First-principles data

BaBiHgK (F-43m) | r2SCAN+rVV10 | distance to the next valence band: 0.50 eV